Computed values

Formula, Symmetry, Case, Method, Remark, Result
monoclinic HfO2, "P2_1/c, #14", "hafnium self-interstitial, net spin 0 μB at charge +2 and 1 μB at charge +1", HSE06, a lower electronic state was found; such values missed their lab check, emission width at 0 K (electron capture at charge +2) 0.44 eV
β-Si3N4, P63/m, "As on N's site, on the N site with 3 Si neighbours at a mean 1.74 Å, net spin 1 μB at charge -1 and 0 μB at charge -2, in a metastable form at charge -2", r2SCAN, one charge is never the lowest (negative U); such values missed their lab check, emission width at 0 K (hole capture at charge -2) 0.72 eV
Si-I, -, "substitutional antimony impurity complexed with chlorine at an interstitial site, net spin 1 μB at charge +1 and 0 μB at charge 0, in a metastable form at charge +1", DD-r²SCAN, it has rearranged away from the named sites; one charge is never the lowest (negative U); the pair isn't bound at some charges; such values missed their lab check, emission width at 0 K (electron capture at charge +1) 0.08 eV; emission width at 0 K (hole capture at charge 0) 0.08 eV